[RPBE-D3//r2SCAN+rVV10] InMe3 adsorbed on GaN(10-10), with one OH on each top Ga and one H on each top N, coverage 1.01 per nm², reacted: split into InC2H7O (with OH from the surface, on O) and CH3 (on Ga), 1 In-C bond opened (remark: not checked against measurements; other products may be lower): reactive adsorption energy from the gas (negative if exothermic) = -1.09 eV
[rev-vdW-DF2//r2SCAN+rVV10] SiH3Cl adsorbed on the clean m-ZrO2(-111) surface, coverage 0.75 per nm², reacted: split into SiH3 (on O) and Cl (on Zr), 1 Si-Cl bond opened (remark: not checked against measurements; other products may be lower): reactive adsorption energy from the gas (negative if exothermic) = -2.00 eV